Simulation summary

crystal, symmetry, case, method, isotropic surface stress f (tensile positive) [N/m]
W5Ti2, "R-3m, #166", "(10-11) slab, Ti-terminated, with W beneath", r²SCAN, 2.3